Calculated properties

formula & symmetry & case & functional & remark & result \\
\hline
amorphous multicomponent oxide with In, Ga and Zn cations in a mole ratio of 10:1:1 & - & O atom (bonded to 3 In and 1 Zn; 3.69 Å from the defect) at an O vacancy with one H 3.6 Å away (charge -1; as H on metal; the missing O was bonded to 3 In and 1 Zn; the metals nearest to the vacant site are In at 1.7 Å, In at 2.0 Å, In at 2.3 Å, In at 3.5 Å and In at 3.9 Å) & r2SCAN & such values missed their lab check; a learned potential made the glass; it may ionize in a larger cell; metals trap two of the electrons, and in HSE06 such forms are almost never as stable as charge +1 & electric quadrupole coupling constant C_Q of the O-17 nucleus 1.45 MHz; quadrupolar asymmetry 0.85 \\
bond scission of adsorbed CH3CH that gives CH3C* and H* on iridium (100) & - & - & rev-vdW-DF2 & not checked against measurements & reaction energy for separately adsorbed reactants and products -0.82 eV \\
unsupported (100) nanosheet comprising 6 cationic layers of orthorhombic Pca21-ZrO2 & - & clean 1×2 slab, polar direction c, 1 V_O and 1 substitutional Be on Zr sites per 51 Å² cell, dopants in cation layer 2 (surface = 1) & r2SCAN on r2SCAN+rVV10 geometries & not checked against measurements & incorporation energy per Be dopant from wurtzite BeO, with monoclinic ZrO2 as by-product 1.527 eV per Be; ΔE_vac(doped) − ΔE_vac(undoped) with ΔE_vac taken as dopant-side face minus far face 0.25 eV \\
SiHI2 adsorbate on the silicon-terminated (110) face of Mo3Si already covered by 11.8 additional silicon atoms per square nanometer & - & 1.35 nm² of surface per periodic cell & r2SCAN+rVV10//rev-vdW-DF2 & the same calculation in rev-vdW-DF2 missed its lab check on clean surfaces; an adsorbed state may be short-lived & adsorption energy difference from the bare surface (positive if weaker) 0.68 eV \\
hydrogen interstitial (H_i) in the vicinity of the monolayer WS2/a-HfO2 interface & - & depth 0.4 Å in 1L-WS2 (from interface 2), 1 O neighbours at q = +1, 1 Hf neighbours at q = -1 & HSE06+D3(BJ) & one site in one model; a metastable level; this method missed its lab check; includes rebonding & vertical 0→-1 CTL above the VBM of 1L WS2 1.78 eV; energy gained by relaxing the defect in charge state -1 from the geometry of charge state 0 0.41 eV; vertical -1→0 CTL above the VBM of 1L WS2 0.36 eV; energy gained by relaxing the defect in charge state 0 from the geometry of charge state -1 1.01 eV; total mass-weighted displacement, 0/-1 5.1 amu^½ Å \\
monoclinic hafnium dioxide & P21/c, No. 14 & Nb-H pair (Nb(Hf)–H(i)), charge -1, spin 1/2, about C1 symmetry, nucleus: O with 2 Hf at 2.01 to 2.09 Å, 1 Nb at 2.10 Å and 1 H at 2.13 Å, 2.1 Å from the atom with the most spin & PBEsol on HSE06 geometries & - & ¹⁷O isotropic hyperfine coupling constant 2.50 MHz; ¹⁷O dipolar hyperfine coupling T (A∥ = a_iso + 2T) -3.86 MHz; quadrupolar coupling constant χ of oxygen-17 -1.85 MHz; Voronoi atomic spin population ρ 0.037 electrons \\
cleavage of N2O* into NO* and N* on the (0001) face of ruthenium predosed with 3.1 Me-amd per square nanometre & - & 1.59 nm² cell, Me-amd: N,N'-dimethylacetamidinate & r2SCAN+rVV10//rev-vdW-DF2 & the same calculation in rev-vdW-DF2 missed its lab check on clean surfaces' barriers; the layer rearranges into a higher form than its reference, and a lower one may exist & reverse barrier referenced to the products adsorbed separately 2.71 eV \\
HfAl2O5 glass & - & reaction Al-O + H2 → Al-H + H-O of one molecule with one Al-O bond, at a representative 1.79 Å Al–O bond, attacked Al coordinated by 4 O, leaving O by 2 Al and 2 Hf at 107°, 109° and 110° to the bond & PBE0-D3(BJ) on r2SCAN+rVV10 geometries & barely checked against measurements; a learned potential made the glass; other bonds change too; probably about 0.2 eV too low, to judge by coupled cluster on molecules; the search is unsure in glasses with a metal; the attacked bond doesn't fully break & barrier height ΔE‡ relative to the infinitely separated molecule and glass 2.61 eV; reaction barrier measured from the molecule's most stable state beside the bond 1.09 eV \\
V_As–H pair near the Al2O3/In0.5Ga0.5As(001) heterointerface, cation-terminated substrate & - & depth 7.9 Å in In0.5Ga0.5As from interface 1, upper cation-terminated In0.5Ga0.5As(001)/Al2O3 interface & HISS & one site in one model; a metastable level in HSE06; the same calculation in HSE06 missed its lab check & energy of the +2/+1 transition level relative to the valence-band edge of In0.5Ga0.5As 0.59 eV \\
clean Si(001)-2×1 & - & band of the twist of GeH2 bonded to Ge and Si (one mode per cell) at the reacting site after the step Ge2H6(g) → Ge2H5* + H* (at neighbouring atoms of two dimers in one row (bare Si and bare Si)), 2.4 nm² cell & r2SCAN+rVV10 & not checked against measurements; the product may have lower forms & IR intensity per cell with the field normal to the surface 0.6 km/mol \\
β-Si3N4(0001) with 6.0 NH2 and 6.0 NH per nm² & - & etch step (*N)SiF3 + H(g) → *N• + SiHF3(g) (H• breaking the last Si-N back bond, from the Si side; once the site has reacted with 2 HF), 1.50 nm² cell & RPBE//r2SCAN+rVV10 & r2SCAN+rVV10 missed its lab check on barriers; a lower path may exist; any barrier to the etchant's arrival is left out; semilocal DFT tends to lower or remove radicals' barriers; the saddle covers only a later part of the step; the saddle covers only part of the step & transition-state energy relative to the adsorbed products 0.56 eV \\
amorphous multicomponent oxide with In, Ga and Zn cations in a mole ratio of 1:3:2 & - & H atom (neighbours Ga at 1.67 Å (which has 3 O), Ga at 1.74 Å (3 O); nearest O at 2.77 and 2.81 Å) at an O vacancy holding one H (charge +1; as H on metal; the missing O was bonded to 3 Ga; nearest metals Ga at 1.8 Å, Ga at 1.8 Å, Ga at 3.3 Å, Ga at 3.4 Å and Ga at 3.4 Å) & r2SCAN & such values missed their lab check, which had only other elements; a learned potential made the glass & ²H quadrupole coupling constant C_Q 0.088 MHz; quadrupolar asymmetry 0.13 \\
zinc-blende gallium(III) arsenide & - & C-vacancy pair (C(As)–V(As)), charge +1, spin 1/2, about Cs symmetry, nucleus: As with 4 Ga at 2.45 to 2.48 Å, 2.45 Å from the atom with the most spin, mean of 2 alike & DD-PBE0 on HSE06 geometries & this charge is never the stable one & CQ(⁷⁵As) 28.5 MHz; Voronoi atomic spin population ρ 0.030 electrons \\
amorphous In2O3 & - & O atom (bonded to 3 In; to 4 In without the defect; 2.86 Å from the defect) at an O vacancy holding two H (charge 0; as two H on metals; the missing O was bonded to 4 In; nearest metals In at 2.1 Å, In at 2.2 Å, In at 2.4 Å, In at 2.9 Å and In at 3.9 Å) & LAK on r2SCAN geometries & such values missed their lab check; a learned potential made the glass & electric quadrupole coupling constant C_Q of the O-17 nucleus -2.23 MHz \\
aqueous Si–Ge oxidation reaction between H2O2 and the Si(GeH3)(OH)2–GeH3 molecular cluster model of SiGe & - & multistep oxidation, 1 extra explicit water, 1 M etchant & ωB97M-V/SMD//B3LYP-D4 & this method missed its lab check; ωB97M-V's barriers for Ge and SiGe are far above those from measured etch rates & overall free-energy barrier ΔG‡ (25 °C, largest climb from the reactants or any earlier minimum) 105.4 kJ mol⁻¹; common logarithm of the transition-state theory (TST) rate per bond per second in 1 molar etchant at 25 °C -5.7; Eyring log(k2/M⁻¹ s⁻¹) per bond at 25 °C and infinite dilution -5.7 \\
the aqueous equilibrium [Co(CH2N5)2(H2O)4] ⇌ [Co(CH2N5)2(OH)(H2O)]⁻ + 2 H2O + H⁺ & - & ligand, in any protonation state: 5-aminotetrazolate & LC-ωPBE-D3(BJ)/SMD//B3LYP-D4 with no outer waters and a literature proton hydration energy & the same calculation in ωB97M-V/SMD missed its lab check; the method's mean absolute error on like measurements is 4.1 log units & acid dissociation constant (pKa) at 25 °C 7.8 \\
amorphous Al2O3 with 0.9 oxygen atoms per nm² of its clean surface exchanged for bromine at 2 Br per O & - & simulation cell with a 1.11 nm² cross-section parallel to the surface & r2SCAN+rVV10 & a rebuilt layer, which a real surface needn't reach; one patch of a glass that a learned potential made & surface-modification-induced change in vacuum level relative to the electrostatic potential at the slab center 0.64 eV \\
wurtzite beryllia & - & Er substitutional on Be & HSE06 & the host's gap may be too narrow; the carriers may be the host's own; this method missed its lab check; 4f levels left out & E(1+/0) - E_VBM 7.80 eV; E_CBM - E(1+/0) 1.77 eV \\
Si dangling bond with two Si and one O back bonds near the Si(001)/HfO2 interface & - & 0.6 Å into the Si from interface 2, the lower (001) face of Si against HfO2, total charge 0, reaction: Si-H + HF → Si-F + H2 & r2SCAN & one path at one site in one model; not checked against measurements & activation energy of the forward reaction 1.12 eV; energy of the transition state relative to the final state 2.38 eV; reaction energy, ΔE -1.26 eV \\
Si0.5Ge0.5(100)-(2×1), with one Cl on each dimer atom & - & etch step Cl2(g) → Cl (held as an anion, near the surface but with no covalent bond to it) + Cl (on the site's own Ge and its neighbour Si), with the surface's Ge-Si (the named bond) parted (the first reaction of Cl2 near the Ge-Si dimer bond of (*Si)2(*SiCl)GeCl), near the site: one Si atom starts bonded to Cl at 2.04, Ge at 2.38, Ge at 2.39, Ge at 2.46 Å, 1.22 nm² cell & HSE06-D3(BJ)//r2SCAN+rVV10 & not checked against measurements; one random arrangement of the alloy & pre-reaction adsorption energy, negative for a bound state -0.21 eV; reaction energy with the separated reactants as the zero of energy -0.03 eV \\
polar Pca2₁ Hf0.5Zr0.5O2 with cation-site fractions of 6.25% Sr and 12.5% Ta & - & unstressed, one Hf13Zr13Ta4Sr2O64 SQS, uniform polarization inversion, polar → tetragonal → reversed polar & LDA & not checked against measurements & polarization switching barrier 43.7 meV per formula unit; energy difference between the reversed and initial states at fixed dopant positions -14.5 meV per formula unit; Psp (half the switching charge along c) 53.6 μC/cm2 \\
GeS2 glass & - & reaction S-S + NH3 → S-NH2 + H-S of one molecule with one S-S bond, at one 2.05 Å bond picked for a low transition state and for a low product, with the attacked S bonded to 1 S and 1 Ge, and the leaving S to 1 S and 1 Ge at an angle of 104° to the bond & r2SCAN+rVV10 & a learned potential made the glass; other bonds change too & ZPE correction to the energy of the unreacted molecule next to the bond (relative to the free gas and bare glass) 0.13 eV; ΔZPE‡ relative to the separated gas molecule and glass host 0.02 eV; ZPE correction to the reaction energy (from the gas-phase molecule and pristine glass) 0.03 eV \\
(50-54) twin boundary of TaN with the WC structure & - & - & PBEsol + Landauer transport & the same calculation in r2SCAN missed its lab check on pure metals' clean boundaries; a lower structure may exist; sensitive to the cell, as the crystal has few channels & ASR (area-specific resistance) 46.5 fΩ m²; mean electron reflectance 66.0 %; Landauer G/A 0.01419 ×10¹⁵ S/m² \\
4H-SiC & P63mc & vacancy of Si next to interstitial O, on the hexagonal site of Si, net spin 1 μB at charge +1 and 0 μB at charge 0 & DD-r2SCAN & the same atoms are lower as another defect; the spin is unsure; may be a broken-symmetry spin state; such values missed their lab check & relaxation energy in charge state +1, from the equilibrium geometry of charge state 0 0.45 eV; dimensionless Huang–Rhys coupling constant S for the defect relaxing in charge state +1 from its charge 0 geometry 8.8; effective vibrational quantum ħΩ at charge +1 along the generalized coordinate Q between charge states +1 and 0 46 meV; relaxation energy in charge state 0, from the equilibrium geometry of charge state +1 1.18 eV; dimensionless Huang–Rhys coupling constant S for the defect relaxing in charge state 0 from its charge +1 geometry 26; effective vibrational quantum ħΩ at charge 0 along the generalized coordinate Q between charge states +1 and 0 43 meV \\